r2SCAN+rVV10 run on a-(TiO2)0.857(La2O3)0.143 (remark: a learned potential made the glass) finished: electronic dielectric constant = 5.00, static dielectric constant = 27.4
r2SCAN+rVV10 run on a-(SnO2)0.57(ZnO)0.27(MgO)0.16 (remark: a learned potential made the glass) finished: electronic dielectric constant = 4.04, static dielectric constant = 13.6
r2SCAN+rVV10 run on a-Si0.72Ca0.17Y0.11O0.562N0.809 (remark: a learned potential made the glass) finished: electronic dielectric constant = 3.60, static dielectric constant = 10.9
r2SCAN+rVV10 run on a-Si30Te50S20 (at.%) (remark: a learned potential made the glass) finished: electronic dielectric constant = 7.02, static dielectric constant = 9.85
r2SCAN+rVV10 run on a-(Nb2O5)0.5(La2O3)0.27(Al2O3)0.23 (remark: a learned potential made the glass) finished: electronic dielectric constant = 4.21, static dielectric constant = 20.6
r2SCAN+rVV10 run on amorphous La59Al22Ti11Nb8 oxide (remark: a learned potential made the glass) finished: electronic dielectric constant = 4.04, static dielectric constant = 21.7
r2SCAN+rVV10 run on a-Ge18Sb26Se56 (at.%) (remark: a learned potential made the glass) finished: electronic dielectric constant = 10.1, static dielectric constant = 21.5
r2SCAN+rVV10 run on a-(Nb2O5)0.307(TiO2)0.614(SiO2)0.078 (remark: a learned potential made the glass) finished: electronic dielectric constant = 4.92, static dielectric constant = 25.8
r2SCAN+rVV10 run on amorphous 67.5SiO2·32.5Na2O (remark: a learned potential made the glass) finished: electronic dielectric constant = 2.17, static dielectric constant = 6.63
r2SCAN+rVV10 run on a-Si0.81B0.19O0.455N0.967 (remark: a learned potential made the glass) finished: electronic dielectric constant = 3.44, static dielectric constant = 6.74
r2SCAN+rVV10 run on a-Si0.41Ca0.25B0.19Al0.15O1.354N0.15 (remark: a learned potential made the glass) finished: electronic dielectric constant = 2.61, static dielectric constant = 7.30
r2SCAN+rVV10 run on amorphous Al41La30Y21Hf8 oxide (remark: a learned potential made the glass) finished: electronic dielectric constant = 3.62, static dielectric constant = 18.1
r2SCAN+rVV10 run on amorphous Ti73Hf27 oxide (remark: a learned potential made the glass) finished: electronic dielectric constant = 5.22, static dielectric constant = 28.0
r2SCAN+rVV10 run on a-Ga6Ge25Sb14Se55 (at.%) (remark: a learned potential made the glass) finished: electronic dielectric constant = 10.4, static dielectric constant = 23.7
r2SCAN+rVV10 run on amorphous Si81B19 oxynitride with 50% N (remark: a learned potential made the glass; the cells have voids) finished: electronic dielectric constant = 2.95, static dielectric constant = 5.53
r2SCAN+rVV10 run on a-(Ta2O5)0.5(Nb2O5)0.3(Bi2O3)0.2 (remark: a learned potential made the glass) finished: electronic dielectric constant = 4.47, static dielectric constant = 21.4
r2SCAN+rVV10 run on amorphous Ta74Zr21Si5 oxide (remark: a learned potential made the glass) finished: electronic dielectric constant = 4.23, static dielectric constant = 18.8
r2SCAN+rVV10 run on a-(TiO2)0.772(Ta2O5)0.087(ZrO2)0.141 (remark: a learned potential made the glass) finished: electronic dielectric constant = 5.18, static dielectric constant = 24.6
r2SCAN+rVV10 run on a-ZrO2–HfO2 (67 mol% ZrO2, 33 mol% HfO2) (remark: a learned potential made the glass) finished: electronic dielectric constant = 4.68, static dielectric constant = 23.2
r2SCAN+rVV10 run on amorphous Si80B20 oxynitride with 26% N (remark: a learned potential made the glass; the cells have voids) finished: electronic dielectric constant = 2.50, static dielectric constant = 4.44
r2SCAN+rVV10 run on a-(Nb2O5)0.315(La2O3)0.298(TiO2)0.387 (remark: a learned potential made the glass) finished: electronic dielectric constant = 4.55, static dielectric constant = 25.9
r2SCAN+rVV10 run on a-(ZrO2)0.51(SiO2)0.49 (remark: a learned potential made the glass) finished: electronic dielectric constant = 3.31, static dielectric constant = 11.3
r2SCAN+rVV10 run on a-Si0.61Al0.15Zr0.13B0.11O0.84N0.687 (remark: a learned potential made the glass) finished: electronic dielectric constant = 3.48, static dielectric constant = 8.77
r2SCAN+rVV10 run on a-(HfO2)0.889(Al2O3)0.111 (remark: a learned potential made the glass) finished: electronic dielectric constant = 4.15, static dielectric constant = 17.9